Calculated properties

Calculations on an extra Sr atom in hydrogenated amorphous silicon carbide (SiC:H) with 42% H (charge +2, Fermi level at mid-gap, mean over cells' lowest sites) with r2SCAN+rVV10 on r2SCAN geometries (remark: not checked against measurements; the glass is a bond-switching model) yield a solution energy (against bulk Sr) of 0.54 eV and a solution energy (against a free Sr atom) of -1.43 eV.